According to DFT (r2SCAN), the recoil ejection of Si from the surface of α-cristobalite SiO₂(101) slab bearing 4.9 chlorine atoms per square nanometer (Si knocked outward at 0° to the surface normal, starting 3.37 Å below the highest atom, 4 Si-O bonds to the substrate, 1.63 nm² supercell at 0 K) has a mean Si–O anchoring bond length, pre-kick of 1.61 angstrom, a q(Si) of the kicked atom (Bader partitioning, before recoil) of 3.24 e and a mean Bader charge on the bonded O neighbors before the kick of -1.62 e.